According to PET-MAD-S 1.6 (machine-learned potential), Sn₂Nb [Fddd] has a formation enthalpy of -0.1 eV per atom.

At the DFT-LDA level, a two-dimensional crystal of BiSc₂SbTe₆ [Cm] (1 layer) (remark: doubtful: it includes the strain energy of another functional's geometry) shows a formation enthalpy of -0.6 eV per atom.

At the r²SCAN level, Al₅NiPt₄ [Cmmm] shows a formation enthalpy of -0.9 eV per atom.

According to GGA-PBEsol, Mo₂TaBC [Pmc2₁] has a formation enthalpy of -0.1 eV per atom.

According to vdW-DF-cx, Zn₁₁Ca₃ [Immm] has a formation enthalpy of -0.2 eV per atom.

According to GGA-PBEsol, ordered Mg₀.₄Cd₀.₆Te [R3m] has a formation enthalpy of -0.6 eV per atom.

At the N12 level, ordered HgAl₀.₅In₃.₅Sb₄Te [Pm] shows a formation enthalpy of -0.1 eV per atom.

According to GGA-PBEsol, Al₃Ga₂InSb₄P₂ [P1] has a formation enthalpy of -0.2 eV per atom.

At the r²SCAN level, Ni₆Ti₃Hf₂Mg [Immm] shows a formation enthalpy of -0.4 eV per atom.

According to PET-OMAD-S (machine-learned potential), AuPtHf₂ [P2₁/m] has a formation enthalpy of -0.8 eV per atom.

At the DFT-LDA level, Cu₂Co₅ [P3m1] (remark: doubtful: it includes the strain energy of another functional's geometry) shows a formation enthalpy of 0.1 eV per atom.

At the DFT-LDA level, PtTeSe₄ [P1̄] (remark: doubtful: it includes the strain energy of another functional's geometry) shows a formation enthalpy of -0.1 eV per atom.

According to PET-MAD-S 1.6 (machine-learned potential), Mo₂V₆Nb [C2/m] has a formation enthalpy of -0.1 eV per atom.

At the r2SCAN+rVV10 level, GaCoMo [I4mm] (remark: doubtful: it includes the strain energy of another functional's geometry) shows a formation enthalpy of -0.1 eV per atom.

According to r²SCAN, PtFr₂H₂ [I4/mmm] has a formation enthalpy of -0.3 eV per atom.

At the r²SCAN level, ordered PuSb₀.₇₅P₀.₂₅ [Pm3̄m] shows a formation enthalpy of -1.1 eV per atom.

At the GGA-PBEsol level, ordered GaP₀.₇₅Sb₀.₂₅ [Cm] shows a formation enthalpy of -0.3 eV per atom.

According to GGA-PBEsol, Ga₂InTe₄ [I4̄2m] has a formation enthalpy of -0.2 eV per atom.

According to SG4, Mg2Pd10AlGa3 [Amm2] has a formation enthalpy of -0.7 eV per atom.

According to DFT-LDA, BaCoAuP [P4/nmm] (remark: doubtful: it includes the strain energy of another functional's geometry) has a formation enthalpy of -0.8 eV per atom.

According to r²SCAN, rock-salt ThC [Fm3̄m] has a formation enthalpy of -0.5 eV per atom. When ThC (Fm-3m) is measured, the formation enthalpy is -29.6 kcal/mol (298.15 K, combustion calorimetry).

At the HSE level, Nb₂PdTe₅Se [Cm] (remark: doubtful: it includes the strain energy of another functional's geometry) shows a formation enthalpy of -0.6 eV per atom.

According to r²SCAN, CuAgYLa [P4mm] has a formation enthalpy of -0.2 eV per atom.

At the HSE level, SnGe2Si5 [P-42m] (remark: doubtful: it includes the strain energy of another functional's geometry) shows a formation enthalpy of 0.1 eV per atom.